First-principles data

r2SCAN+rVV10 gives the (100) surface of NiZnAs2Te2 in Pmn21 (8.7 Å film) (remark: doubtful: it includes the strain energy of another functional's geometry) a γ_surf of 0.3 J m-2.
PET-OMat-S (machine-learned potential) predicts that the point defect V_Se⁰ (site 3 of 5) in Pb5Sn3Se8 in P2/m (32-atom supercell, elemental reference states) has a defect formation enthalpy ΔHf of 2.1 eV.
rev-vdW-DF2 gives La3Pt3In2Ga in Amm2 (remark: doubtful: it includes the strain energy of another functional's geometry) a mixing energy relative to LaPtIn and LaPtGa in the P-62m structure of 0.496 meV per atom.
MACE-MPA-0 (machine-learned potential) predicts that the Mg3Zn2O5 (110) surface in I4/mmm (film thickness 8.5 Å) has a γ_surf of 0.7 J m-2.